Simulation summary

compound	symmetry	system	functional	remark	result	experiment
rock-salt CZr	-	+3% uniaxial strain along [001]	PET-MAD-S 1.6 (machine-learned potential)	without LO-TO splitting	top optical phonon 413 cm⁻¹	unstrained CZr (Fm-3m): zone-centre TO phonon 13 THz (zone-centre optical mode, TO and LO not distinguished)
orthorhombic Gd2N3Ti	Immm	-2% biaxial strain in the (100) plane	DFT (PBEsol)	-	volume 12 Å³ per atom	-
In2AsSb	R3m	-1% uniaxial strain along [1-100]	DFT (PBEsol)	-	energy relative to the unstrained cell 0.467 meV/atom; uniaxial stress, positive in tension -0.512 GPa	-
tetragonal CrHg2O4	I4/mmm	-	PW91	-	density of states within about 0.2 eV of the Fermi level 0.354 states/eV per atom	-
hexagonal CuN2Ti	P6_3/mmc	-	PET-OMat-S (machine-learned potential)	without LO-TO splitting	top optical phonon 498 cm⁻¹	-
orthorhombic CoIrRuTa	Pmmm	-	DFT (PBE)	without LO-TO splitting	top optical phonon 205 cm⁻¹	-
S6VY	-	two-dimensional crystal, +1.2% biaxial strain in its plane	DFT (PBEsol)	doubtful	energy relative to the unstrained cell 1.227 meV/atom; mean in-plane stress, positive in tension 1.091 N/m	-
monoclinic NiRuSi2	P2_1	+2% biaxial strain in the (001) plane	DFT (PBEsol)	-	lattice constant a 4.650 Å; lattice constant b 4.695 Å; lattice constant c 4.482 Å; density 7.330 g/cm³; mean distance to the nearest neighbour 2.366 Å; shortest distance from Ni to its first shell of neighbours 2.332 Å	-
trigonal K3OS2	P3	+0.8% biaxial strain in the (0001) plane	SevenNet-l3i5 (machine-learned potential)	-	volume 27 Å³ per atom	-
In4Al2N3As3	Pmm2	-2% biaxial strain in the (001) plane	DFT (PBEsol)	-	volume 19 Å³ per atom	-
hexagonal MoN2Nb	P-6m2	-	optB88-vdW	doubtful: it includes the strain energy of another functional's geometry	energy of formation -0.9 eV per atom	-
orthorhombic ordered In0.5Ga0.25Al0.25N	Ama2	-	HSE06@PBE	-	calculated band gap 1.7 eV	-
rock-salt CrN	Fm-3m	-	WC	not the ground state	net moment 1.0 μB per atom	-
Cd5S3Se2	R3m	+0.75% uniaxial strain along [0001]	Stillinger-Weber (force field)	-	volume 26 Å³ per atom	-
rhombohedral ordered Ta0.75Nb0.25C	R-3m	+3% biaxial strain in the (0001) plane, other dimensions held	DFT (LDA)	-	calculated band gap 0.0 eV	-
rhombohedral Bi2FeO6Sc	R3	+2.25% shear strain between [11-20] and [0001]	LDA+U	not the ground state	largest spin moment on one atom 4.073 μB	-
tetragonal ordered Ge0.25Si0.75	P-4m2	-	DFT (PBEsol)	-	lattice constant a 3.879 Å; lattice constant c 5.479 Å; density 3.160 g/cm³; mean distance to the nearest neighbour 2.366 Å; shortest distance from Si to its first shell of neighbours 2.358 Å; longest distance from Si to its first shell of neighbours 2.391 Å	-
trigonal ordered Cd0.5Zn0.5Se0.5Te0.5	P3m1	-4.5% uniaxial strain along [1-100], other dimensions held	Stillinger-Weber (force field)	-	lowest optical phonon at the zone centre (negative if imaginary) 68.43 cm⁻¹	-
zinc-blende CdTe	-	-	r2SCAN+D3(BJ)	-	calculated band gap 1.2 eV	band gap 1.49 eV (zincblende, 298 K, direct)
S2Se4Sn3	-	two-dimensional crystal	DFT (PBE)	-	ionization potential 6.3 eV	-
monoclinic As4Li7V	C2/c	-	DFT (PBEsol)	-	volume 18 Å³ per atom	-
8H-CSi	P6_3mc	-4.5% uniaxial strain along [0001], other dimensions held	DFT (PBEsol)	-	mean electron mass 0.38 electron masses	unstrained CSi (alpha, wurtzite, P63mc): electron mass 0.6 m_e (300 K)
hexagonal BaSe3V	-	-1% biaxial strain in the (0001) plane	PET-OMat-S (machine-learned potential)	-	energy relative to the unstrained cell 1.403 meV/atom; mean in-plane stress, positive in tension -0.899 GPa	-
Li3La	Fm-3m	-	vdW-DF-cx	-	density of states within about 0.2 eV of the Fermi level 1.188 states/eV per atom; mean Fermi velocity 2.091 10⁵ m/s	-
monoclinic ordered SnS0.25Se0.75	Pm	-	rev-vdW-DF2	-	mean electron mass 0.17 electron masses	-
cubic Ca2O6PbSn	Fm-3m	-	WC	doubtful: the gap is so narrow that the bands may be inverted	mean electron mass 0.13 electron masses	-
O4PbSn3	-	two-dimensional crystal, +1.6% uniaxial strain in its plane, at right angles to a shortest lattice vector, other dimensions held	DFT (PBEsol)	-	mean distance to the nearest neighbour 2.228 Å; height between the outermost atoms 2.418 Å; shortest distance from Pb to its first shell of neighbours 2.334 Å; longest distance from Pb to its first shell of neighbours 2.334 Å	-
PtRuNi2Si4	Pm	-	PET-OMat-S (machine-learned potential)	-	shear modulus (Hill average) 86.21 GPa; Young's modulus (Hill average) 223.2 GPa	-
trigonal ordered KPbP0.5Sb0.5	P3m1	-	DFT (r2SCAN)	-	calculated smallest direct gap 0.438 eV	-
tetragonal InPPt5	P4/mmm	+1.5% biaxial strain in the (001) plane	MACE-MPA-0 (machine-learned potential)	-	energy relative to the unstrained cell 6.131 meV/atom; mean in-plane stress, positive in tension 3.956 GPa	-
rhombohedral AsCuF4	R-3m	-	DFT (r2SCAN)	-	density 4.955 g/cm³; mean distance to the nearest neighbour 2.094 Å; lattice constant a 3.850 Å; lattice constant c 16.80 Å; mean distance from the As site to its 8 nearest neighbours 2.222 Å	-
WN	P63mc	-1.2% biaxial strain in the (0001) plane	DFT (PBEsol)	-	density of states within about 0.2 eV of the Fermi level 0.650 states/eV per atom; mean Fermi velocity 4.125 10⁵ m/s; energy relative to the unstrained cell 5.151 meV/atom; mean in-plane stress, positive in tension -5.833 GPa	-